## AlRu2Sc3 (P4/mmm)
PET-OMat-S (machine-learned potential) results
VRH shear modulus G: 49.58 GPa
Hill-averaged Young's modulus: 129.1 GPa
elastic constant C11: 183.0 GPa
elastic constant C12: 71.96 GPa
elastic constant C13: 80.06 GPa
elastic constant C33: 148.0 GPa

## AsAuO2Ti4 (P-6m2)
MACE-MPA-0 (machine-learned potential) results
remark: doubtful: it relaxed to a cell whose proportions differ from the given one's by over 8%
VRH shear modulus G: 43.15 GPa
Hill-averaged Young's modulus: 118.6 GPa
elastic constant C11: 192.5 GPa
elastic constant C12: 121.5 GPa
elastic constant C13: 147.9 GPa
elastic constant C33: 215.1 GPa

## AlGa2In3P6 (Pmm2)
PET-OMat-S (machine-learned potential) results
VRH shear modulus G: 38.21 GPa
Hill-averaged Young's modulus: 96.42 GPa
Poisson's ratio (Hill): 0.262
calculated Vickers hardness (empirical relation): 5.769 GPa
polycrystalline P-wave velocity: 5.374 km/s
transverse wave speed cT in a polycrystalline solid: 3.052 km/s

## NbIrCo (P63/mmc)
PET-OMat-S (machine-learned potential) results
VRH shear modulus G: 112.0 GPa
Hill-averaged Young's modulus: 291.8 GPa
elastic constant C11: 424.5 GPa
elastic constant C12: 207.0 GPa
elastic constant C13: 129.2 GPa
elastic constant C33: 448.9 GPa

## NbTa2W5 (P-4m2)
SevenNet-l3i5 (machine-learned potential) results
VRH shear modulus G: 60.17 GPa
Hill-averaged Young's modulus: 168.4 GPa
elastic constant C11: 364.4 GPa
elastic constant C12: 234.8 GPa
elastic constant C13: 243.4 GPa
elastic constant C33: 348.8 GPa

## Al2ScGaN4 (R3m)
PET-OMAD-S+D3(BJ) (machine-learned potential) results
VRH shear modulus G: 167.3 GPa
Hill-averaged Young's modulus: 406.1 GPa
elastic constant C11: 504.9 GPa
elastic constant C12: 128.4 GPa
elastic constant C13: 83.09 GPa
elastic constant C33: 529.7 GPa

## Al2GaIn2Sb5 (I-4m2)
DFT (PBEsol) results
VRH shear modulus G: 25.57 GPa
Hill-averaged Young's modulus: 65.26 GPa
elastic constant C11: 87.68 GPa
elastic constant C12: 21.35 GPa
elastic constant C13: 36.97 GPa

## InNb2O8Sc (P2)
DFT (PBEsol) results
VRH shear modulus G: 64.43 GPa
Hill-averaged Young's modulus: 171.9 GPa
highest Γ-point phonon frequency of the simulation cell: 798.9 cm-1
excess enthalpy over a mechanical mixture of P2/c InNbO4 and P2/c ScNbO4: 4.466 meV/atom
Poisson's ratio (Hill): 0.334
polycrystalline P-wave velocity: 6.827 km/s

## AlAsGaN (Cc)
PET-OMat-S (machine-learned potential) results
VRH shear modulus G: 62.69 GPa
Hill-averaged Young's modulus: 156.3 GPa
Poisson's ratio (Hill): 0.247
calculated Vickers hardness (empirical relation): 9.466 GPa
polycrystalline P-wave velocity: 6.279 km/s
transverse wave speed cT in a polycrystalline solid: 3.640 km/s

## A15 Nb3Pt
PET-OMAD-S (machine-learned potential) results
VRH shear modulus G: 75.51 GPa
Hill-averaged Young's modulus: 200.9 GPa
elastic constant C11: 343.0 GPa
elastic constant C12: 124.8 GPa
elastic constant C44: 58.79 GPa
Poisson's ratio (Hill): 0.331

## BiLi3Te4 (Cmmm)
PET-OMAD-S (machine-learned potential) results
VRH shear modulus G: 20.93 GPa
Hill-averaged Young's modulus: 53.01 GPa
Poisson's ratio (Hill): 0.267
polycrystalline P-wave velocity: 3.289 km/s
transverse wave speed cT in a polycrystalline solid: 1.855 km/s
Debye temperature from elastic constants: 209.4 K

## HfS4Te (C2/m)
PET-OMAD-S+D3(BJ) (machine-learned potential) results
VRH shear modulus G: 28.99 GPa
Hill-averaged Young's modulus: 70.69 GPa
Poisson's ratio (Hill): 0.219

## Cd2HgS2Se (P1)
PET-OMat-S+D3(BJ) (machine-learned potential) results
VRH shear modulus G: 19.04 GPa
Hill-averaged Young's modulus: 49.19 GPa
highest Γ-point phonon frequency of the simulation cell: 313.9 cm-1
excess enthalpy over a mechanical mixture of C2 Hg3S2Se and C2 Cd3S2Se: 11.70 meV/atom
Poisson's ratio (Hill): 0.292
polycrystalline P-wave velocity: 3.076 km/s

## magnesium hexafluorotitanate (MgTiF6) (Fm-3m)
DFT-LDA results
VRH shear modulus G: 38.05 GPa
Hill-averaged Young's modulus: 101.1 GPa
elastic constant C11: 252.5 GPa
elastic constant C12: 21.08 GPa
elastic constant C44: 13.92 GPa

## Al3Cu2Ru (P4/mmm)
PET-OMat-S (machine-learned potential) results
VRH shear modulus G: 72.46 GPa
Hill-averaged Young's modulus: 185.2 GPa
elastic constant C11: 212.1 GPa
elastic constant C12: 110.3 GPa
elastic constant C13: 102.6 GPa
elastic constant C33: 196.6 GPa

## N3Sn2Y (P-3m1)
vdW-DF2 results
VRH shear modulus G: 24.72 GPa
Hill-averaged Young's modulus: 69.00 GPa
elastic constant C11: 190.2 GPa
elastic constant C12: 81.58 GPa
elastic constant C13: 59.94 GPa
elastic constant C33: 209.2 GPa

## Hf3O8Sr2 (C2/m)
SevenNet-l3i5 (machine-learned potential) results
VRH shear modulus G: 47.29 GPa
Hill-averaged Young's modulus: 124.1 GPa
highest Γ-point phonon frequency of the simulation cell: 630.8 cm-1
Poisson's ratio (Hill): 0.312
polycrystalline P-wave velocity: 4.990 km/s
transverse wave speed cT in a polycrystalline solid: 2.606 km/s

## Ca6MgCd3InGa (I4mm)
SevenNet-l3i5 (machine-learned potential) results
VRH shear modulus G: 14.30 GPa
Hill-averaged Young's modulus: 37.16 GPa
elastic constant C11: 55.27 GPa
elastic constant C12: 12.87 GPa
elastic constant C13: 25.25 GPa
elastic constant C33: 40.43 GPa

## Ag2AlCu (P4mm)
PET-MAD-S 1.6 (machine-learned potential) results
remark: doubtful: it relaxed to a cell whose proportions differ from the given one's by over 8%
VRH shear modulus G: 32.99 GPa
Hill-averaged Young's modulus: 88.96 GPa
elastic constant C11: 140.8 GPa
elastic constant C12: 70.38 GPa
elastic constant C13: 91.95 GPa
elastic constant C33: 99.35 GPa

## As3NSc4 (Pm-3m)
DFT (PBEsol) results
VRH shear modulus G: 67.88 GPa
Hill-averaged Young's modulus: 167.2 GPa
highest Γ-point phonon frequency of the simulation cell: 322.1 cm-1
Poisson's ratio (Hill): 0.231
polycrystalline P-wave velocity: 6.328 km/s
transverse wave speed cT in a polycrystalline solid: 3.741 km/s

## NbPt4 (I4/m)
PET-OMat-S (machine-learned potential) results
VRH shear modulus G: 83.92 GPa
Hill-averaged Young's modulus: 226.0 GPa
elastic constant C11: 339.4 GPa
elastic constant C12: 181.9 GPa
elastic constant C13: 210.7 GPa
elastic constant C33: 324.5 GPa

## CsRbThSnS4 (P2/m)
DFT (PBEsol) results
VRH shear modulus G: 21.88 GPa
Hill-averaged Young's modulus: 55.72 GPa
Poisson's ratio (Hill): 0.273
polycrystalline P-wave velocity: 3.792 km/s
transverse wave speed cT in a polycrystalline solid: 2.118 km/s

## IrRuScZr (F-43m)
PET-OMat-S (machine-learned potential) results
VRH shear modulus G: 76.05 GPa
Hill-averaged Young's modulus: 198.4 GPa
elastic constant C11: 281.6 GPa
elastic constant C12: 113.1 GPa
elastic constant C44: 71.01 GPa
Poisson's ratio (Hill): 0.305

## AlInSSe (Pm)
PET-MAD-S 1.6+D3(BJ) (machine-learned potential) results
VRH shear modulus G: 17.27 GPa
Hill-averaged Young's modulus: 44.19 GPa
highest Γ-point phonon frequency of the simulation cell: 433.7 cm-1
Poisson's ratio (Hill): 0.280